Simulation summary

Calculations on RbOH·H2O in Cmc2_1 with optB86b-vdW yield a formation energy from the elements of -1.28 eV/atom. Measurements on RbOH(H2O) (phase not stated) find a formation enthalpy of -1.285 eV/atom (298 K).